hybrid DFT (HSE06) run on triclinic In2AlGaSe4 (space group P1) finished: effective mass of electrons = 0.31 m₀
DFT (PBEsol) run on monoclinic FrCs5H2F4 (space group C2/m) finished: effective mass of electrons = 0.45 m₀
DFT (PBEsol) run on orthorhombic RuSi (space group Pnma), in the PtSi lattice finished: lowest optical phonon frequency at Γ (imaginary shown as negative) = 109.8 cm-1
r2SCAN+D3(BJ)-ATM run on rhombohedral KScSe2 (space group R-3m), in the KScS2 lattice finished: lowest optical phonon frequency at Γ (imaginary shown as negative) = 149.6 cm-1, orientationally averaged electronic relative permittivity ε_r,∞ = 6.280, orientationally averaged refractive index in the long-wavelength limit = 2.506, birefringence Δn (n_e − n_o) = -0.452